{"compound": "monoclinic titanium vanadium sulfide (Ti4VS8)", "space_group": "C2/m", "method": "r²SCAN", "resistivity times mean free path along worst axis [×10⁻¹⁶ Ω m²]": 238}
{"compound": "orthorhombic TbRe2SiC", "space_group": "Cmcm", "method": "r²SCAN", "resistivity times mean free path along worst axis [×10⁻¹⁶ Ω m²]": 32.9}
{"compound": "rhombohedral LaYAl6 intermetallic", "space_group": "R3m", "method": "r²SCAN", "resistivity times mean free path along worst axis [×10⁻¹⁶ Ω m²]": 27.2}
{"compound": "ScZr6Zn2", "space_group": "C2/m", "method": "r²SCAN", "resistivity times mean free path along worst axis [×10⁻¹⁶ Ω m²]": 27.0}
{"compound": "HfRhGa4", "space_group": "Cmcm", "method": "r²SCAN", "resistivity times mean free path along worst axis [×10⁻¹⁶ Ω m²]": 30.3}
{"compound": "monoclinic ordered Ca3Mg1.5Zn0.5", "space_group": "P21/m", "method": "r²SCAN", "resistivity times mean free path along worst axis [×10⁻¹⁶ Ω m²]": 27.3}
{"compound": "orthorhombic HoPt intermetallic", "space_group": "Pnma", "method": "r²SCAN", "resistivity times mean free path along worst axis [×10⁻¹⁶ Ω m²]": 23.3}
{"compound": "rhombohedral La2Ir5Ga2 intermetallic", "space_group": "R-3m", "method": "r²SCAN", "resistivity times mean free path along worst axis [×10⁻¹⁶ Ω m²]": 28.2}
{"compound": "tetragonal Sc2MgCu intermetallic", "space_group": "P4/mmm", "method": "r²SCAN", "resistivity times mean free path along worst axis [×10⁻¹⁶ Ω m²]": 15.4}
{"compound": "orthorhombic ScZrPtGa intermetallic", "space_group": "Amm2", "method": "r²SCAN", "resistivity times mean free path along worst axis [×10⁻¹⁶ Ω m²]": 25.9}
{"compound": "tetragonal Ti4CrRh3 intermetallic", "space_group": "P4/mmm", "method": "r²SCAN", "resistivity times mean free path along worst axis [×10⁻¹⁶ Ω m²]": 24.4, "spin polarisation of current [%]": -4}
{"compound": "orthorhombic yttrium platinum silicide (Y4Pt3Si)", "space_group": "Pmm2", "method": "r²SCAN", "resistivity times mean free path along worst axis [×10⁻¹⁶ Ω m²]": 57.5}
{"compound": "hexagonal Ti10Ge3Sb3", "space_group": "P-62m", "method": "r²SCAN", "resistivity times mean free path along worst axis [×10⁻¹⁶ Ω m²]": 41.2, "spin polarisation of current [%]": -12}
{"compound": "orthorhombic Sr3Pt5In6 intermetallic", "space_group": "Pmmn", "method": "r²SCAN", "resistivity times mean free path along worst axis [×10⁻¹⁶ Ω m²]": 46.9}
{"compound": "monoclinic Ru2Rh intermetallic", "space_group": "Cm", "method": "r²SCAN", "resistivity times mean free path along worst axis [×10⁻¹⁶ Ω m²]": 7.50}
{"compound": "tetragonal samarium manganese germanide (SmMn2Ge2)", "space_group": "I4/mmm", "method": "r²SCAN", "resistivity times mean free path along worst axis [×10⁻¹⁶ Ω m²]": 39.9}
{"compound": "hexagonal MgAgZn intermetallic", "space_group": "P-6m2", "method": "r²SCAN", "resistivity times mean free path along worst axis [×10⁻¹⁶ Ω m²]": 13.1}
{"compound": "orthorhombic NaHg6In intermetallic", "space_group": "Cmmm", "method": "r²SCAN", "resistivity times mean free path along worst axis [×10⁻¹⁶ Ω m²]": 18.4}
{"compound": "YPdCuGe2", "space_group": "I-4m2", "method": "r²SCAN", "resistivity times mean free path along worst axis [×10⁻¹⁶ Ω m²]": 16.8}
{"compound": "hexagonal ScPtSn intermetallic", "space_group": "P-62c", "method": "r²SCAN", "resistivity times mean free path along worst axis [×10⁻¹⁶ Ω m²]": 55.1}
{"compound": "monoclinic Ag4S2F3", "space_group": "C2/c", "method": "r²SCAN", "resistivity times mean free path along worst axis [×10⁻¹⁶ Ω m²]": 474}
{"compound": "Zr2TiNi4As4", "space_group": "Pm", "method": "r²SCAN", "resistivity times mean free path along worst axis [×10⁻¹⁶ Ω m²]": 116}
{"compound": "Ba2Cu3AgSb4", "space_group": "P-4m2", "method": "r2SCAN+rVV10", "resistivity times mean free path along worst axis [×10⁻¹⁶ Ω m²]": 57.9}
{"compound": "Hf3Zr4Ti", "space_group": "Pmm2", "method": "r²SCAN", "resistivity times mean free path along worst axis [×10⁻¹⁶ Ω m²]": 16.7, "spin polarisation of current [%]": -7}
{"compound": "orthorhombic Sr2Pd3Bi3 intermetallic", "space_group": "Immm", "method": "r2SCAN+rVV10", "resistivity times mean free path along worst axis [×10⁻¹⁶ Ω m²]": 40.6}
{"compound": "trigonal In2Ga7 intermetallic", "space_group": "P-31m", "method": "r²SCAN", "resistivity times mean free path along worst axis [×10⁻¹⁶ Ω m²]": 9.52}
{"compound": "Ni6Cu5Ga", "space_group": "Immm", "method": "r²SCAN", "resistivity times mean free path along worst axis [×10⁻¹⁶ Ω m²]": 10.8}
{"compound": "tetragonal V3IrPt2 intermetallic", "space_group": "P4/mmm", "method": "r²SCAN", "resistivity times mean free path along worst axis [×10⁻¹⁶ Ω m²]": 14.3}
{"compound": "ScMnB4", "space_group": "P6/mmm", "method": "r²SCAN", "resistivity times mean free path along worst axis [×10⁻¹⁶ Ω m²]": 13.5, "spin polarisation of current [%]": 3}
{"compound": "triclinic NiRh2Cu6 intermetallic", "space_group": "P-1", "method": "r²SCAN", "resistivity times mean free path along worst axis [×10⁻¹⁶ Ω m²]": 22.6}
{"compound": "orthorhombic LaFeGa2 intermetallic", "space_group": "Cmcm", "method": "r²SCAN", "resistivity times mean free path along worst axis [×10⁻¹⁶ Ω m²]": 104}
{"compound": "orthorhombic La7Co2In2 intermetallic", "space_group": "Cmmm", "method": "r²SCAN", "resistivity times mean free path along worst axis [×10⁻¹⁶ Ω m²]": 32.5}